[transition-state theory on HSE06-D3(BJ)//r2SCAN+rVV10] bare noncrystalline HfO₂, reaction [C4H9S]* + MoO2Cl2 → Cl* + [C4H9S]MoO2Cl at a full inhibitor layer of butanethiol (bound by BuSH → C4H9S* + H*; 0.8 per nm²), in-plane cell area 1.19 nm², pressure of the gas 10 Pa (remark: not checked against measurements; an unconfirmed saddle; one patch of a glass that a learned potential made; with estimated vibrations): Arrhenius activation energy at 400 °C, relative to the adsorbed state = 1.44 eV, log10[k(400 °C)/s⁻¹] for the adsorbed precursor state reacting = 2.4, base-10 logarithm of the reactive sticking coefficient, 400 °C = 0.0
[DFT-PBEsol] tetragonal (P42/nmc) Hf0.5Zr0.5O2 with Ca on 6.25% of the cation sites and compensating vacancies on 3.12% of the O sites, clamped to the polar phase's (001) plane at +2% biaxial strain, in its own lowest orientation, one quasi-random Hf15Zr15Ca2O62 cell (remark: not checked against measurements; the tetragonal cell is distorted, and is tetragonal only on average): direction-averaged optical permittivity = 5.14
[DFT-HSE06] monoclinic ZrO₂ [P2₁/c], Ru on the Zr site (Ru_{Zr}), spin magnetic moments of 2 and 3 μB in charge states +2 and +1, respectively (remark: the spin is unsure; a lower electronic state was found; from an extrapolated curve; such values missed their lab check): ΔE_rel at q = +2, initial geometry q = +1 = 1.05 eV, S (q = +2, from the q = +1 geometry) = 27
[PBEsol (partly with r2SCAN force constants) + T-matrix and Boltzmann transport] Mg1 O1, Er on the Mg site (Er_{Mg}), [defect] = 1×10²⁰ cm⁻³, q = +1, ignoring scattering from mobile carriers (remark: the same calculation in r2SCAN missed its lab check on dopants that give free carriers): average mass-only phonon-defect scattering rate at 2 THz = 7.9 ns⁻¹, average mass-only phonon-defect scattering rate at 3 THz = 270 ns⁻¹, average mass-only phonon-defect scattering rate at 4 THz = 240 ns⁻¹, average mass-only phonon-defect scattering rate at 6 THz = 48 ns⁻¹, average mass-only phonon-defect scattering rate at 8 THz = 25 ns⁻¹, average mass-only phonon-defect scattering rate at 12 THz = 20 ns⁻¹